With r2SCAN, we obtain for monoclinic ordered FeSe1.5S0.5 [Pm] a powder SHG coefficient of 27.7 pm/V, a largest second-harmonic generation d coefficient for all-parallel polarisations of 53.4 pm/V and a Miller δ of 0.006 pm/V.